DFT results

*CH₃CH₂OH → *CH₃CHOH + *H on CH₂CHCHCH₂*-precovered Ru(0001), 2.0 CH₂CHCHCH₂* nm⁻², 1.02 nm² cell | optB88-vdW//rev-vdW-DF2 (remark: not checked against measurements) | reaction energy (each species adsorbed separately): -0.10 eV
α-cristobalite SiO2(101) with 4.9 single silanols per nm², band of the O-H stretch of weakly hydrogen-bonded OH bonded to Si (the lower in wavenumber of 2 such; 4 modes per cell) at the reacting site after the step O-MoOCl3* + NH3 → O-MoOCl2(NH2)* + HCl (earlier: MoOCl4 binds at O-H and loses Cl as HCl), 1.6 nm² cell | rev-vdW-DF2 (remark: not checked against measurements; the product may have lower forms) | infrared intensity (per cell, field normal to the surface): 170 km/mol
an O vacancy in amorphous In-Ga oxide (In:Ga = 1:2), 32 sampled sites that can trap electrons, Fermi level at the conduction band minimum | HISS (remark: a learned potential made the glass; not checked against measurements) | share of sites whose stable charge is 0: 69 % | share of sites whose stable charge is +2: 31 %
α-Al2O3 [R-3c], Mn on Al's site, charge +1, spin 3/2, about C3 symmetry, nucleus: Al with 6 O at 1.84 to 2.02 Å, 3.57 Å from the atom with the most spin, mean of 3 alike | r2SCAN on HSE06 geometries | quadrupole coupling eQVzz/h of ²⁷Al: 3.01 MHz | net spin on the atom (in its Voronoi cell): 0.003 electrons
amorphous GeS2, one CH4 molecule, at one cell's bottleneck, centred 2.02 Å from the nearest atom of the undisturbed glass, closest contact H to S 2.69 Å | r2SCAN+rVV10 (remark: not checked against measurements; a learned potential made the glass; the top is approximate, as no saddle converged) | barrier to permeation (highest point of the easiest path through the glass, relative to the free gas): 0.60 eV | barrier to diffusion (highest point of the easiest path through the glass, relative to the lowest site): 0.72 eV | zero-point correction to the barrier to permeation: 0.06 eV
hydroxylated bixbyite In2O3(111), with 3.4 bridging OH per nm², reaction O-InCl2* + H2O → O-InCl(OH)* + HCl (co-reactant's ligand exchange; following O-H* + InCl3 → O-InCl2* + HCl; the grafted In is bonded to one O and one OH of the surface), 1.78 nm² cell | transition-state theory on rev-vdW-DF2//r2SCAN+rVV10 (remark: r2SCAN+rVV10 missed its lab check on barriers; a higher saddle may lie on the way; the products lie above the transition state; the saddle may be that of another motion) | log10 of the rate of crossing the barrier in s⁻¹ (from the gas at 1 Torr, per free site, 200 °C): -2.2 | log10 of the rate of crossing the barrier in s⁻¹ (from the gas at 1 Torr, per free site, 300 °C): -1.2 | log10 of the rate of crossing the barrier in s⁻¹ (from the gas at 1 Torr, per free site, 400 °C): -0.4 | log10 of the rate constant of crossing the barrier in s⁻¹ (from the adsorbed state, 100 °C): -5.3 | log10 of the rate constant of crossing the barrier in s⁻¹ (from the adsorbed state, 200 °C): -1.1 | log10 of the rate constant of crossing the barrier in s⁻¹ (from the adsorbed state, 300 °C): 1.7
the reaction CH3I* → CH3* + I* on Ni/Si-terminated NiSi(010) (axes b < a < c) | optB88-vdW//rev-vdW-DF2 (remark: not checked against measurements) | reaction energy (each species adsorbed separately): -1.77 eV
the product complex of the gas-phase protolysis Pt(CH3)3Cp + CH3C(O)OH → Pt(CH3C(O)O)(CH3)2Cp + CH4, singlet | PW6B95-D3(BJ)//ωB97X-D3(BJ) (remark: not checked against measurements) | enthalpy at 298 K relative to the separated reactants: -28.5 kJ/mol